Calculated properties

formula; symmetry; functional; electron-phonon resistivity at 300 K [μΩ·cm]
TaAl2Cu; P4/mmm; r2SCAN; 7.5